First-principles data

At the hybrid DFT (HSE06) level, Sn on C's site in B4C (Cm) (on the 2a site with 6 B neighbours at a mean 1.74 Å) shows a distance from the Sn atom to its nearest neighbour, B (charge +1) of 1.92 Å, a displacement of the Sn atom from the lattice site (charge +1) of 0.37 Å, a distance from the Sn atom to its nearest neighbour, B (charge 0) of 1.92 Å, a displacement of the Sn atom from the lattice site (charge 0) of 0.33 Å, a distance from the Sn atom to its nearest neighbour, B (charge -2) of 1.97 Å and a displacement of the Sn atom from the lattice site (charge -2) of 0.44 Å.